Calculated properties

orthorhombic Al2InO6Y [No. 44]
functional: WC
remark: doubtful: it includes the strain energy of another functional's geometry
YAlO3–InAlO3 mixing energy (Imma endmembers as reference): 12.52 meV atom⁻¹